Q: What does r²SCAN give for PbCdS2 [P3m1] (on the lattice of PbCdSe2)?
A: The electron effective mass is 0.36 electron masses.

Q: What does PBEsol give for AlAsGa3P3 [R3m] (-1.5% biaxial strain in the (11-20) plane)?
A: The electron effective mass is 0.39 electron masses.

Task: estimate the r²SCAN result for Ga2N3Y [P-3m1].
Answer: electron effective mass 0.34 electron masses

Task: estimate the GFN1-xTB (tight binding) result for W4SSe7 [P3m1] (+1.2% biaxial strain in the (0001) plane).
Answer: electron effective mass 0.64 electron masses

Q: What does rVV10 give for germanium disulphide [Ibam] (-2.4% biaxial strain in the (001) plane)?
A: The electron effective mass is 0.54 electron masses.

Q: What does LAK give for tetragonal BaO2 [I4/mmm] (+1.8% shear strain between [001] and [100])?
A: The electron effective mass is 0.58 electron masses.

Q: What does PBE give for GeSi3 [P3m1] (+1.5% biaxial strain in the (0001) plane) (remark: doubtful)?
A: The electron effective mass is 0.12 electron masses.

Task: estimate the r²SCAN result for AlN6Sc4Y [C2/m].
Answer: electron effective mass 0.29 electron masses